| Formula | Space group | System | Theory | Result |
|---|---|---|---|---|
| hexagonal Pd2Ge | - | (20-21) surface plane | r2SCAN meta-GGA | surface energy σ 1.3 J/m^2 |
| WTe3O9 | P-3 | - | r2SCAN+rVV10 | net magnetization 0.0 Bohr magnetons per atom |